First-principles data

| Formula | Symmetry | Theory | Effective mass of electrons [m0] |
|---|---|---|---|
| O$_{4}$SnZr | Pc | DFT-PBEsol | 0.53 |